Pb3TiO6 in P4bm, #100 by PBEsol -> heat of formation -1.65 eV per atom
Li2GeSe3 in Cmc21, #36 by r2SCAN -> calculated density 3.78 g cm⁻³, energy above the lowest-energy combination of other phases 24 meV per atom, E_coh per atom 3.32 eV per atom
IrSbS in Pmn21, #31 by HSE06 -> calculated band-gap energy 1.28 eV
RbTl3(TeO3)2 in C2, #5 by G0W0 from r2SCAN (with r2SCAN's spin-orbit coupling added) -> calculated spin-orbit-corrected G0W0 minimum direct gap 4.11 eV, calculated minimum direct gap minus fundamental gap from G0W0 with spin-orbit coupling 0.14 eV